gas-phase dissociative ionization e⁻ + Te(iPr) → Te⁺ + iPr + 2 e⁻; CCSD(T)//ωB97X-D3(BJ) (remark: not checked against measurements; a structure keeps a stray imaginary mode); thermodynamic energy threshold E_thr at 0 K 10.91 eV
HF adsorbed on fluorinated α-Al2O3(0001), with 15.3 bridging F per nm², coverage 0.73 per nm², intact; r2SCAN+rVV10; net Bader charge of the adsorbate -0.01 e; E_vac(after adsorption) − E_vac(before adsorption) 0.45 eV
gas-phase reaction AlH(CH3)F → AlF + CH4; transition-state theory on CCSD(T)//PBE0-D3(BJ) with Lindemann falloff (remark: the same calculation in ωB97M-V missed its lab check on main-group rates); log10 of the pressure-dependent rate constant in s⁻¹ at 300 °C and 100 Pa of N2 -18.3
amorphous Si3N4 with 4.3×10¹⁴ cm⁻² NH2 and 4.3×10¹⁴ cm⁻² NH, reaction N-H* + Hf(NMe2)4 → N-Hf(NMe2)3* + HNMe2 (Hf(NMe2)4 = tetrakis(dimethylamido)hafnium) at a full inhibitor layer of butylamine (bound by BuNH2 → C4H11N*; 1.7 per nm²), surface cell area 1.16 nm²; HSE06-D3(BJ)//r2SCAN+rVV10 (remark: not checked against measurements; its edge-sharing tetrahedra may be unusually reactive; one patch of a glass that a learned potential made; the reference layer relaxed to a lower form; the slab has a lower form); energy of the transition state with respect to the separated reactants -0.78 eV; E_TS − E_IS, with the adsorbed state as initial state (IS) 0.43 eV; ΔE_TS = E_TS(with inhibitor) − E_TS(without inhibitor), best site on each surface 0.15 eV; reaction energy with the products still adsorbed, referenced to the separated reactants -1.48 eV; E(separated products) − E(separated reactants) -1.18 eV
cleavage of the SiF2-Si backbond by HF2⁻ in water on an edge of the H-capped Si10 cage model of Si(100), 3 extra explicit H2O, [etchant] = 1 M, associative pathway; PBE0-D3(BJ)/SMD//B3LYP-D4 (remark: this method missed its lab check; the change with temperature is unreliable; rough, as its top isn't a saddle); log10 of the Eyring rate constant per bond (s⁻¹) at 80 °C and 1 M etchant 3.5
the reaction Rh(acac)(CO)2(g) + 3 N2O(g) → Rh(s) + 7 CO(g) + 7/2 H2(g) + 3 N2(g), acac: acetylacetonate; r2SCAN+rVV10//rev-vdW-DF2 (remark: this method missed its lab check, putting depositions too far uphill); E_elec(products) − E_elec(reactants) 1.83 eV; Gibbs free energy of reaction at 200 °C and 1 bar partial pressure of each gas -5.94 eV; Gibbs free energy of reaction at 300 °C and 1 bar partial pressure of each gas -7.30 eV; Gibbs free energy of reaction at 400 °C and 1 bar partial pressure of each gas -8.67 eV
amorphous HfO2 with 6.7 OH per nm², tetrakis(dimethylamido)hafnium adsorbed on a full inhibitor layer of butylamine (bound by BuNH2 + OH* → C4H10N* + H2O; 4.2 per nm²), 1.19 nm² cell, gas at 10 Pa; transition-state theory on optB88-vdW//r2SCAN+rVV10 (remark: not checked against measurements; one patch of a glass that a learned potential made; with estimated vibrations); log10 of the equilibrium site occupancy (fraction of sites) by the intact molecule at 250 °C, neglecting reactions -6.2
reaction Mo((CH3)3CN)2(N(CH3)2)2* + O* → Mo(CH3C(CH2)(CH3)N)((CH3)3CN)(N(CH3)2)2* + OH* on Mo(110); rev-vdW-DF2 (remark: this method puts whole depositions too far uphill); reaction energy for separately adsorbed reactants and products 0.72 eV
NiSi(111) slab with one Ti atom substituted at the Si site 2.5 Å below its Ni/Si-terminated surface, shortest axis b, longest axis c; RPBE on rescaled rev-vdW-DF2 geometries (remark: the same calculation in rev-vdW-DF2 missed its lab check on pure metals); reaction energy ΔE for host + Ti(s) → Ti-substituted host + Si(s) 0.23 eV; segregation energy relative to the equivalent site 4.9 Å below the surface (negative if this site is favored) -0.27 eV
adsorbate-free α-MoO3(010), ligand transfer O* + COF2 → O-COF* + F*, which hands F to a top Mo atom (originally bonded to 6 O), 1.29 nm² supercell; r2SCAN+rVV10 (remark: the slab may be too thin); d(F–Mo) of the new bond in the product 1.89 Å; d(C–O) of the new bond in the product 1.33 Å
amorphous SiO2 surface with OH at an areal density of 4.1 nm⁻², Hf atom (bonded to 4 O, and to O of the surface) of intact adsorbed Hf(OMe)4, coverage = 0.69/nm2; PBEsol ΔSCF on r2SCAN+rVV10 geometries (remark: its lab check passed, but had no case like this; one small patch, and a learned potential made the glass; the surface is metastable, as it has a lower form; its calibration, in a metal, may not carry over; less sure for a transition metal in a compound); Hf 4f7/2 core ionization energy (relative to the vacuum level of the surface with no adsorbate, calibrated using one experimental peak) 21.61 eV
unsupported 8-cation-layer ZrO2 (-101) slab cleaved from the monoclinic P21/c phase, biaxially strained by +3%, no adsorbates; HSE06 on r2SCAN+rVV10 geometries (remark: not checked against measurements; the k-mesh can miss a band edge); average ionization potential of the two surfaces 7.20 eV; χ (mean of both faces) 1.71 eV; calculated band gap E_g (counting any surface states) 5.5 eV
W(110) (clean surface), C atom (bonded to H, 2 C and Ru; C-C 1.42 to 1.47 Å, C-Ru 2.17 Å) of intact adsorbed Ru(EtCp)2, coverage = 0.88/nm2; r2SCAN ΔSCF on r2SCAN+rVV10 geometries (remark: not checked against measurements; partly dissociated, with a bond stretched by over 18%); C 1s XPS chemical shift vs. C bonded to H, 2 C and Ru in the free Ru(EtCp)2 molecule (non-hydrogen neighbours at 1.43, 1.43 and 2.18 Å), after addition of the work function of the adsorbate-free surface -0.64 eV; initial-state part of the C 1s shift (relative to C bonded to H, 2 C and Ru in gaseous Ru(EtCp)2, 1.43, 1.43 and 2.18 Å from its heavy neighbours, after adding the adsorbate-free surface's work function) 1.54 eV; final-state (screening) part of the C 1s shift (relative to C bonded to H, 2 C and Ru in gaseous Ru(EtCp)2, 1.43, 1.43 and 2.18 Å from its heavy neighbours, after adding the adsorbate-free surface's work function) -2.18 eV
H atom loss from gaseous InHCl to form InCl; ωB97M-V//ωB97X-D3(BJ) (remark: not checked against measurements); ΔE_diss(0 K) 0.81 eV
bare Cu(111) slab, reaction RuO4 → RuO3* + O* at a full inhibitor layer of butylphosphonic acid (bound by BuPO3H2 → PC4H10O3* + ½ H2; 5.4 per nm²), less one molecule per cell,, surface cell area 1.48 nm²; optB88-vdW//r2SCAN+rVV10 (remark: not checked against measurements; from a constrained structure, not a true saddle; the inhibitors move aside, over an unknown barrier; the reference layer relaxed to a lower form; the top may be a constrained point on the way into the layer); energy of the transition state with respect to the separated reactants -0.08 eV; ΔE_TS = E_TS(with inhibitor) − E_TS(without inhibitor), best site on each surface 1.82 eV
Ti(CH3)* -> Ti(CH2)* + H* on γ-TiAl(110) with Al termination; harmonic transition-state theory on r2SCAN+rVV10//rev-vdW-DF2 (remark: the same calculation in rev-vdW-DF2 missed its lab check on barriers; the barrier may be too low, as DFT didn't follow the whole path; the slab's lower magnetic state isn't used); log10 of the reverse reaction rate per site in s⁻¹ at unit coverages and 300 °C 4.0